First-principles data

Cl diffusion along the Σ19 (331)[1-10] symmetric tilt grain boundary in fcc Cu / r2SCAN meta-GGA (remark: this method missed its lab check) / energy barrier for migration along [11̄0] of the pair formed by Cl on a Cu site and a Cu vacancy 0.81 eV / energy barrier for migration along [116̄] of the pair formed by Cl on a Cu site and a Cu vacancy 0.94 eV / Cl interstitial(cy) migration barrier along [11̄0] 0.24 eV / Cl interstitial(cy) migration barrier along [116̄] 0.94 eV
diffusion of Cl along the Cu(111)–β-Si₃N₄(0001) coincidence boundary, matched at 9:1 surface cells, rotated by 0°, Si3N4 strained by -0.3% and -0.3% / DFT (PBEsol) (remark: the same calculation in r2SCAN missed its lab check; an idealized interface) / energy barrier for migration along [1̄01] of the pair formed by Cl on a Cu site and a Cu vacancy 1.49 eV / energy barrier for migration along [12̄1] of the pair formed by Cl on a Cu site and a Cu vacancy 1.49 eV